According to rSCAN, orthorhombic Hf4C3Se (Cmmm) (remark: doubtful: it includes the strain energy of another functional's geometry) has a ΔEf of -1.06 eV/atom.